ordered In0.25Al0.75P (P-43m, No. 215), vanadium replacing aluminum, an ordered alloy; HSE; shortest V–P bond length, q = +1 2.35 angstrom; magnitude of the V displacement from its lattice site for defect charge +1 0.01 angstrom; shortest V–P bond length, q = 0 2.40 angstrom; magnitude of the V displacement from its lattice site for defect charge 0 0.01 angstrom; shortest V–P bond length, q = -1 2.45 angstrom; magnitude of the V displacement from its lattice site for defect charge -1 0.07 angstrom